{"compound": "amorphous HfO2 with 6.7 OH per nm²", "system": "Si atom (bonded to 4 Cl, and to 2 O of the surface) of intact adsorbed SiCl4, coverage 0.84 per nm²", "method": "r²SCAN+rVV10", "remark": "one small patch, and a learned potential made the glass; at best metastable, as a reacted form is lower", "shortest bond length Si-Cl [Å]": 2.14, "longest bond length Si-Cl [Å]": 2.32, "shortest bond length Si-O (to the surface) [Å]": 1.78, "longest bond length Si-O (to the surface) [Å]": 1.81, "height above the adsorbate-free surface's top heavy atom [Å]": 0.1}